low-cristobalite SiO₂ (101) facet terminated by single silanols at 4.9/nm², C atom (in C4H12NO3Si; bonded to 3 H and Si) of the adsorbed product of the step O-SiMe2(NMe2)* + O3 → O-SiMe(NMe2)(OOOMe)* (earlier: SiMe2(NMe2)2 binds at O-H and loses NMe2 as HNMe2), surface coverage 0.61 nm⁻² by PBEsol ΔSCF on r²SCAN+rVV10 geometries (remark: its lab check passed, but had no case like this; the product may have lower forms) → binding energy Eb of the carbon 1s level with respect to the vacuum level of the surface without adsorbates (calibrated to one measured line) 289.84 eV
In₂O₃(001) (bixbyite, Ia-3) with an amorphous Al₂O₃ overlayer, O vacancy (charge 0; 1.9 Å into the amorphous Al2O3 from the interface; nearest its centre are Al at 1.5 Å, Al at 1.8 Å and O at 2.2 Å) in a stack by PBEsol on HSE06 geometries (remark: atoms' shifts narrowly missed their lab check; one small model of the interface) → defect-induced chemical shift of the oxygen 1s binding energy (initial state, one atom, higher-valued of 2 environments at 2.8 Å from the defect centre) 0.26 eV, defect-induced initial-state O 1s core-level shift for one atom 2.9 Å from the defect center 0.51 eV, defect-induced initial-state O 1s core-level shift for one atom 3.0 Å from the defect center -0.03 eV, defect-induced initial-state Al 2p core-level shift for one atom 3.2 Å from the defect center 0.05 eV, defect-induced initial-state O 1s core-level shift for one atom 3.2 Å from the defect center -0.34 eV, defect-induced initial-state Al 2p core-level shift for one atom 3.3 Å from the defect center 0.28 eV
gaseous InCl(NH2)2, name: diamidochloroindium by binary-encounter-Bethe (BEB) theory on G0W0 levels//ωB97X-D3(BJ) (remark: not checked against measurements) → Maxwellian electron-impact ionization rate coefficient at Te = 2 eV 3.6e-16 m³/s, Maxwellian electron-impact ionization rate coefficient at Te = 3 eV 3e-15 m³/s, Maxwellian electron-impact ionization rate coefficient at Te = 5 eV 1.9e-14 m³/s, Maxwellian electron-impact ionization rate coefficient at Te = 10 eV 9.4e-14 m³/s
gas-phase dissociative ionization e⁻ + Ti(NHMe)(NMe2)3 → Ti(NHMe)(NMe2)2⁺ + NMe2 + 2 e⁻ by B2GP-PLYP-D3(BJ)//ωB97X-D3(BJ) (remark: not checked against measurements) → 0 K thermochemical threshold energy 9.00 eV
the aqueous cleavage of the W-O bond of WO2(OH)-OWO2OH (a cluster model of WO3) by water, 6 further explicit waters, in pure water, hydrolysis by LC-ωPBE-D3(BJ)/SMD//B3LYP-D4 (remark: this method missed its lab check; the change with temperature is unreliable; the metal has fewer neighbors than in many solids, so may react far more easily than its film; the metal may hold too few waters; ωB97M-V's barriers on metals are below measured ones; forms with a further bridge, which can be much lower, were left out) → log10(k_Eyring/s⁻¹) per bond at 80 °C in pure water 5.1, log10(k_Eyring/s⁻¹) per bond at 160 °C in pure water 6.4
gaseous RhCl(PF3)2, name: chlorobis(trifluorophosphine)rhodium by binary-encounter-Bethe (BEB) theory on G0W0 levels//ωB97X-D3(BJ) (remark: not checked against measurements) → Maxwellian electron-impact ionization rate coefficient at Te = 2 eV 4.7e-16 m³/s, Maxwellian electron-impact ionization rate coefficient at Te = 3 eV 3.7e-15 m³/s, Maxwellian electron-impact ionization rate coefficient at Te = 5 eV 2.3e-14 m³/s, Maxwellian electron-impact ionization rate coefficient at Te = 10 eV 1.3e-13 m³/s
In-Ga-Zn oxide (amorphous, 2:1:3 metal atomic ratio), Zn atom (bonded to 4 O; 2.31 Å from the defect) at interstitial H (charge -1; as a hydroxyl; nearest metals Zn at 2.3 Å, Zn at 2.3 Å, Zn at 2.5 Å, Zn at 2.6 Å and Zn at 2.8 Å) by LAK on r²SCAN geometries (remark: such values missed their lab check; a learned potential made the glass; metals trap two of the electrons, and in HSE06 such forms are almost never as stable as charge +1; includes a lasting rearrangement of the glass) → zinc-67 quadrupolar coupling C_Q -23.0 MHz
bare Pd(111), N atom (bonded to 2 C and Si, and to Pd of the surface; one of 2 alike) of intact adsorbed SiMe2(NMe2)2, coverage 0.95 per nm² by RPBE ΔSCF on r²SCAN+rVV10 geometries (remark: its lab check passed, but had no case like this) → N 1s binding energy (referenced to the Fermi level, calibrated to one measured line) 399.13 eV
amorphous In-Zn-O with In:Zn = 2:1, In atom (with a share of the trapped electrons; neighbours O at 2.15, 2.25, 2.31 and 2.31 Å; nearest metal In at 2.77 Å; 2.65 Å from the defect) at interstitial H (charge -1; as a hydroxyl; nearest metals In at 2.5 Å, Zn at 2.5 Å, In at 2.6 Å, In at 2.7 Å and In at 3.0 Å) by LAK on r²SCAN geometries (remark: such values missed their lab check, which had only other elements; a learned potential made the glass; it may ionize in a larger cell; metals trap two of the electrons, and in HSE06 such forms are almost never as stable as charge +1; the sign means little, as η is near 1) → ¹¹⁵In nuclear quadrupole coupling constant (C_Q) -222 MHz, asymmetry parameter η of the electric field gradient tensor 0.99
amorphous In-Ga-Zn oxide (In:Ga:Zn = 4:2:3), O atom (neighbours Ga at 1.93 Å (which has 3 O), Zn at 2.06 Å (5 O), In at 2.11 Å (6 O), In at 2.30 Å (6 O); 3.07 Å from the defect) at an O vacancy (charge 0; the missing O was bonded to 1 In, 1 Ga and 1 Zn; nearest metals Ga at 1.7 Å, Zn at 1.9 Å, In at 2.4 Å, Zn at 3.0 Å and Zn at 3.5 Å) by r²SCAN with a full core hole (remark: such values missed their lab check; a learned potential made the glass) → change in oxygen K-edge X-ray absorption onset energy from that of the same atom without the defect -0.31 eV, O K-edge XAS spectral centroid relative to that of the same atom in the absence of the defect 0.07 eV
reaction of the HF₂⁻ anion with SiH₂(GeH₃)–GeH₃ (model compound for SiGe) that cleaves the Si–Ge linkage in water, 6 extra explicit H2O, [etchant] = 1 M, associative pathway by LC-ωPBE-D3(BJ)/SMD//B3LYP-D4 (remark: this method missed its lab check; no saddle was found, so a constrained structure stands in for it) → ΔG(isolated reactants → transition state 2) for cleavage of the Si–Ge bond at 25 °C 102.0 kJ mol⁻¹, ΔG‡ of TS3 for Si–F formation with H transfer at 25 °C, measured from the separated reactants 106.0 kJ mol⁻¹
HF_ads → F_ads + H_ads on the (111) surface of platinum by rev-vdW-DF2 (remark: this method missed its lab check) → activation barrier relative to the adsorbed reactant 0.75 eV, apparent activation barrier, referenced to the gas-phase reactant 0.58 eV
zincblende ZnO with 4.17% Ti and 4.17% charge-compensating vacancies on the cation sublattice, fully relaxed, single Zn₄₄Ti₂O₄₈ SQS by r²SCAN+rVV10 (remark: not checked against measurements) → relative energy (wurtzite phase = 0) 19.7 meV per formula unit
AlH(CH₃)₂* → AlH(CH₃)* + CH₃* on the (110) face of RhAl, Al/Rh-terminated, with 7.9 CH₃ nm⁻² preadsorbed, surface cell area 1.01 nm² by r²SCAN+rVV10//rev-vdW-DF2 (remark: the same calculation in rev-vdW-DF2 missed its lab check on clean surfaces' barriers; the surface itself rearranges; the layer rearranges into a higher form than its reference, and a lower one may exist) → activation barrier relative to the adsorbed reactant 0.96 eV, Ea of the reverse step, with the products adsorbed apart as the reference 1.39 eV, apparent activation barrier, referenced to the gas-phase reactant 0.35 eV
amorphous hydrogenated silicon-rich nitride (SiN:H) with 13 atomic percent hydrogen (simulation cell Si₅₂N₅₆H₁₆), reaction Si-Si + HCl → Si-Cl + H-Si of one molecule with one Si-Si bond, one selected 2.43 Å bond with a low TS, the attacked Si bonded to 3 N and 1 Si, the leaving Si bonded to 1 H, 2 N and 1 Si at 106°, 110° and 117° to the bond by r²SCAN+rVV10 (remark: the glass is a bond-switching model; the highest of 2 saddles; the attacked bond doesn't fully break; a higher saddle may lie on the way) → calculated supercell bandgap at the Γ point in the transition state 2.15 eV
amorphous In-Ga-O with In:Ga = 1:2, O atom (bonded to 1 In and 2 Ga at 1.91 to 2.10 Å), defect-free quenched configuration #7 by r²SCAN with semicore states (remark: such values missed their lab check; a learned potential made the glass) → C_Q(¹⁷O) 5.52 MHz
ZrSi2 [Cmcm], O trapped at a vacancy of Zr, O next to 2 Si by RPBE on rescaled r²SCAN geometries (remark: not checked against measurements) → binding energy of interstitial oxygen to the vacancy excluding ZPE (positive for attraction) 0.71 eV, O–vacancy binding energy (relative to interstitial O, positive for attraction, with r2SCAN ZPE correction) 0.72 eV
Ge (Fd-3m) with V on 0.781% of the Ge sites (3.4×10²⁰ cm⁻³), periodic array of neutral dopants, at the undoped r2SCAN lattice, no spin-orbit coupling, conduction band edge taken at L by r2SCAN meta-GGA (remark: the same calculation in HSE06 missed its lab check; the band edge that is followed isn't the host's outermost in this method) → calculated ΔEg on doping (host-like band edges) 0.090 eV
Si₄₂C₁₀O₆₄ model of amorphous silicon oxycarbide containing 9 at.% carbon and no hydrogen, reaction Si-C + HBr → Si-Br + H-C of one molecule with one Si-C bond, at one bond of length 1.97 Å chosen for a low saddle-point energy, nearest neighbours 2 O and 2 C for the attacked Si and 4 Si for the leaving C (at 84°, 104° and 129° relative to the bond) by r²SCAN+rVV10 (remark: this method missed its lab check on reaction energies; the glass is a bond-switching model) → reaction energy ΔE referenced to the isolated molecule and the bare glass, negative if favorable 0.45 eV
first transition state in the aqueous cleavage of the In-P bond of In(OH)2(H2O)-PH2 (a cluster model of InP) by acetic acid, 3 further explicit waters, etchant at 1 mol/L, a path on which the metal first binds the new group; at this point: In-O forms by ωB97M-V/SMD//B3LYP-D4 → Wiberg bond index of the In–P bond to the leaving group 0.95, intrinsic atomic orbital (IAO) charge on the In center 1.35 e, IAO-derived partial atomic charge on the P being displaced -0.23 e, bond order (Wiberg) of the nascent In–O bond 0.11
Cl substituting for Co at the Σ11 (113)[1-10] symmetric tilt grain boundary in fluorite CoSi2, 1.07 solute atoms per nm² by DFT (PBEsol) (remark: not checked against measurements) → segregation energy from the same sort of site in bulk CoSi₂ (negative if bound) at the most stable site -0.67 eV
Nb₂N [#162], migration of the Cl interstitial, ground state Cl_N with the N atom pushed out, slow axis [001] by RPBE + harmonic transition-state theory on rescaled r²SCAN geometries and vibrations (remark: not checked against measurements; the lowest interstitial has a host atom off its site, which may take a high barrier to reach; in the undisturbed crystal it would dissolve less, bind to vacancies more strongly and perhaps move faster; the small cell strains the saddle, raising its energy; most of the impurity would be trapped at vacancies, so a measured diffusivity would be lower; reaching this path from the most stable site may cost more) → log10 diffusivity (m²/s, T = 100 °C) -41.1, log10 diffusivity (m²/s, T = 400 °C) -25.8, log10 diffusivity (m²/s, T = 800 °C) -18.7, diffusion Ea (local Arrhenius slope, 400 °C) 2.54 eV, base-10 logarithm of the Arrhenius prefactor for diffusion in m²/s at 400 °C -6.7
antiferrodistortive TiSrO₃, vacancy–Al defect pair (V_O–Al_Ti), +1 charge state, O site with O–Ti 1.96 Å ×2 and O–Sr 2.76 Å ×4 by r2SCAN meta-GGA → O Bader charge (mean of 4 atoms, 2.0 Å from defect centre) -1.45 e, Bader atomic charge at a single O site (distance to defect centre: 2.9 Å) -1.47 e, Sr Bader charge (mean of 4 atoms, 3.0 Å from defect centre) 1.62 e, Bader atomic charge at a single Ti site (distance to defect centre: 3.2 Å) 2.20 e, O Bader charge (mean of 4 atoms, 3.4 Å from defect centre) -1.32 e, Bader atomic charge at a single Sr site (distance to defect centre: 3.9 Å) 1.63 e
Br⁻ coordination to the [ZnBr(H₂O)₅]⁺ cation in water, giving neutral [ZnBr₂(H₂O)₂] with loss of 3 H₂O by PBE0-D3(BJ)/SMD//B3LYP-D4 with 12 explicit outer waters (remark: the same calculation in ωB97M-V/SMD missed its lab check; the method's mean absolute error on like measurements is 3.3 log units; a structure keeps a stray imaginary mode) → log10 K_assoc at T = 25 °C 4.4
the reaction Mo(N(CH3)2)4(g) + 4 BH3(g) → Mo(s) + 4 BH2N(CH3)2(g) + 2 H2(g) by r²SCAN+rVV10//rev-vdW-DF2 (remark: this method missed its lab check, putting depositions too far uphill) → E_elec(products) − E_elec(reactants) -8.31 eV, ΔG_rxn (200 °C, each gas at 1 bar) -8.51 eV, ΔG_rxn (300 °C, each gas at 1 bar) -8.59 eV, ΔG_rxn (400 °C, each gas at 1 bar) -8.66 eV
SiO2 on Si3N4, Si atom (bonded to 3 N at 1.67 to 1.70 Å and 1 Se at 2.72 Å; bonded to the added Se; 5.8 Å into the amorphous Si3N4 from the other interface) at an N dangling bond (backed by two Si) with Se in place of the N (charge +2; 5.3 Å into the amorphous Si3N4 from the interface) in a stack by HSE06 hybrid DFT (remark: one small model of the interface) → Si IAO charge (ground state) 1.42 e
VSi₂ [#180], migration of the B interstitial, B surrounded by 3 Si and 3 V at the rate-determining saddle point for three-dimensional diffusion by r2SCAN meta-GGA → d_min(B-Si) 1.82 angstrom, d_min(B-V) 1.84 angstrom, d(B–nearest ideal Si site) 1.16 angstrom, jump length λ of the boron atom 3.08 angstrom
an extra Rh atom in amorphous Ga2O3, charge 0, mean over cells' lowest sites by DD-PBE0 on r²SCAN geometries (remark: not checked against measurements; a learned potential made the glass; charge or spin leaves the guest in some cells; an electronic state is unsure; this method may prefer other sites) → solution energy relative to a free Rh atom -2.44 eV
SiCl₄* → SiCl₃* + Cl* over Si-terminated Mo₃Si(110) in the presence of 3.7 N(CH₃)₂ per nm², surface cell area 1.35 nm² by optB88-vdW//rev-vdW-DF2 (remark: the same calculation in rev-vdW-DF2 missed its lab check on clean surfaces' barriers; the search may have missed a lower arrangement of the layer; DFT didn't follow the whole path) → activation barrier relative to the adsorbed reactant 1.12 eV, apparent activation barrier, referenced to the gas-phase reactant 0.68 eV
gaseous Mg(OH)(acac), name: (acetylacetonato)(hydroxo)magnesium by G0W0@ωB97X-D3(BJ)//ωB97X-D3(BJ) (remark: not checked against measurements) → negative of the energy of occupied level 8 relative to vacuum, counted from the highest, degenerate levels grouped 14.3 eV, negative of the energy of occupied level 9 relative to vacuum, counted from the highest, degenerate levels grouped 14.6 eV, negative of the energy of occupied level 10 relative to vacuum, counted from the highest, degenerate levels grouped 14.9 eV, negative of the energy of occupied level 11 relative to vacuum, counted from the highest, degenerate levels grouped 15.2 eV, negative of the energy of occupied level 12 relative to vacuum, counted from the highest, degenerate levels grouped 15.3 eV, negative of the energy of occupied level 13 relative to vacuum, counted from the highest, degenerate levels grouped 15.6 eV
aqueous cleavage of the Ti-N bond of Ti(NH2)3-NHTi(NH2)3 (a cluster model of a nitrogen-rich nitride of Ti) by HF2⁻, explicit solvation by 3 further H2O, 1 mol dm⁻³ etchant, mechanism in which the metal first coordinates the new ligand by ωB97M-V/C-PCM//B3LYP-D4 (remark: this method missed its lab check; rough, as its top isn't a saddle; the metal has fewer neighbors than in many solids, so may react far more easily than its film; the metal may hold too few waters; ωB97M-V's barriers on metals are below measured ones; forms with a further bridge, which can be much lower, were left out) → base-10 logarithm of the per-bond Eyring rate in s⁻¹ at 25 °C and an etchant concentration of 1 mol L⁻¹ 6.7
Al₂Pt [#225], Au substituting for Al, Δμi ≤ 0 and vacancy E_f ≥ 0 as the only bounds on the rich limits, no limits from other compounds by r2SCAN meta-GGA (remark: not checked against measurements) → solution energy of Au under Pt-rich conditions, relative to bulk Au 0.00 eV, solution energy of Au under Al-rich conditions, relative to bulk Au 1.45 eV